DFT results

Q: What does r2SCAN+rVV10 give for the etch step (*O)2SiF2 + HF(g) + HF(g) → (*O)SiF3 + *OH + HF(g) (HF breaking the Si-O back bond, with a second HF as the proton's relay; once the site has reacted with 1 HF) on amorphous SiO2 with 1.4 free OH per nm² (at the Si that starts bonded to F at 1.58, F at 1.58, O at 1.59 and O at 1.60 Å, whose 1.60 Å bond breaks, 1.45 nm² cell) (remark: not checked against measurements; a lower adsorbed state, with the proton already passed, may exist; one patch of a glass that a learned potential made; one site of one small amorphous model; the surface is metastable, as it has a lower form)?
A: The E_coads (both molecules before reaction, negative when bound) is -0.96 eV.